{"compound": "SrZnB2O5", "space_group": "C2", "system": "neutral Zn interstitial, 27-atom cell", "method": "LAK", "calculated widest gap near the Fermi level [eV]": 3.377, "calculated gap between filled and empty levels [eV]": 3.377}
{"compound": "MnBi2S4", "space_group": "P-1, triclinic", "system": "iron replacing manganese (site 2 of 2), 1 in 4", "method": "r²SCAN+rVV10", "remark": "not the ground state", "calculated widest gap near the Fermi level [eV]": 0.839, "calculated gap between filled and empty levels [eV]": 0.839}
{"compound": "GaAl4PAs4", "space_group": "P1", "method": "r2SCAN", "calculated widest gap near the Fermi level [eV]": 1.759, "calculated gap between filled and empty levels [eV]": 1.759}
{"compound": "Mn2CoO6", "system": "neutral cobalt on the manganese site in a sheet, 27-atom cell", "method": "HISS", "remark": "not the ground state", "calculated widest gap near the Fermi level [eV]": 3.755, "calculated gap between filled and empty levels [eV]": 3.755, "net spin moment of the cell [μB]": 19, "largest spin moment on one atom [μB]": 2.823}